MgRuIrGe (F-43m), (110) slab, 8.5 Å thick film; r2SCAN meta-GGA; density of states within about 0.2 eV of the Fermi level 0.622 states/eV per atom
BaAg2GeS4 (I-42m); DFT-LDA (remark: doubtful: it includes the strain energy of another functional's geometry); formation energy -0.84 eV per atom
Na2SiTeO6 (R3), neutral Si antisite on the Te site, 40-atom supercell; TM; calculated gap between filled and empty levels 1.212 eV
Co3PdNi4 (Pmm2), substitutional Au impurity at the Co site (next to 6 Co, 2 Ni and 4 Pd), 1 out of 12; MACE-MPA-0 (machine-learned potential); substitution energy 0.59 eV
Ti2FeAl3 (P63/mmc); r2SCAN meta-GGA; density of states within about 0.4 eV of the Fermi level 0.757 states/eV per atom; spin polarisation near the Fermi level -0.49 %; largest spin moment on one atom 1.957 μB
Fe14AlSi (P4/mmm), neutral Fe vacancy (site 1 of 5), 32-atom cell; BEEF-vdW; density of states within about 0.4 eV of the Fermi level 0.802 states/eV per atom; spin polarisation near the Fermi level -25.24 %; net spin moment of the cell 62.42 μB; largest spin moment on one atom 2.485 μB
L12 Pt3Ag (Pm-3m), substitutional Ta impurity at the Pt site, 1 out of 24; SevenNet-l3i5 (machine-learned potential); substitution energy -2.19 eV
MgCoNi2C (P4/mmm), neutral Ni-site vacancy, 30-atom supercell; DFT (PBEsol); mean outward shift of the defect site's first shell of neighbours -0.106 Å; largest shift of a host atom 0.214 Å
Pb8Hf4Ti4SeO23 (P1); optB86b-vdW; calculated widest gap near the Fermi level 2.440 eV; calculated gap between filled and empty levels 2.440 eV
Heusler TiCo2Al, substitutional W impurity at the Ti site, 25% W doping; DFT (PBEsol); density of states within about 0.4 eV of the Fermi level 0.551 states/eV per atom; spin polarisation near the Fermi level 38.48 %; net spin moment of the cell 5.979 μB; largest spin moment on one atom 0.813 μB
AlSn4, slab cut parallel to the (001) plane, thickness ≈ 13 Å, Pb substituted for the outermost Sn; DFT (PBEsol); mean distance to the nearest neighbour 2.871 Å; height between the outermost atoms 12.07 Å; distance from a replaced site to the nearest atom of the rest of the film 2.845 Å
PdAgF4 (C2/c), substitutional S impurity at the F site (2-fold site), 1 out of 16; r2SCAN meta-GGA; lattice constant a 7.236 Å; lattice constant b 10.84 Å; lattice constant c 5.693 Å; mean distance from the doped site to its 2 nearest neighbours 2.248 Å; change in volume per atom 1.757 %
Sb2AsS2 (C2/m), substitutional B impurity at the As site, 1 out of 6; HISS+SOC; calculated widest gap near the Fermi level 1.040 eV; calculated gap between filled and empty levels 1.040 eV
TiNb4C4 (I4/m); HSE06 hybrid DFT (remark: doubtful: it includes the strain energy of another functional's geometry); formation energy -0.80 eV per atom
Pd3In (P6_3/mmc), (0001) slab, 11.3 Å thick film; HSE06 hybrid DFT (remark: doubtful: it includes the strain energy of another functional's geometry); surface energy 1.20 J/m²
chalcopyrite ZnSnAs2 (I-42d), W substituting for Zn, 1 in 8; MACE-MPA-0+D3(BJ) (machine-learned potential); substitution energy 2.80 eV
NiAgBi2 (P-3m1); DFT (PBEsol); volume 21.9 Å³ per atom
Ti3Ga5 (Pmmm); HSE06 hybrid DFT; density of states within about 0.4 eV of the Fermi level 0.362 states/eV per atom
Mg2PtAg3 (P2/m); HISS; calculated band gap 0.00 eV
PtNiCu2Al6 (Cm); PET-OMat-S (machine-learned potential); volume 15.0 Å³ per atom
InGaAl2P4 (Pmm2), neutral Al self-interstitial, 64-atom supercell, referenced to the pure elements; r2SCAN meta-GGA (remark: doubtful); formation energy 3.20 eV
Gd2BiO2 (I4/mmm), substitutional F impurity at the O site, 10% F doping; HSE06 hybrid DFT; net spin moment of the cell 70.01 μB; largest spin moment on one atom 6.927 μB
Au3Sb2 (Ibam), substitutional Sn impurity at the Sb site, 1 out of 12; DFT (PBEsol); density of states within about 0.4 eV of the Fermi level 0.402 states/eV per atom
La2Fe2Al2C (C2/m), (010) slab, 4.2 Å thick film; r2SCAN meta-GGA; work function 3.29 eV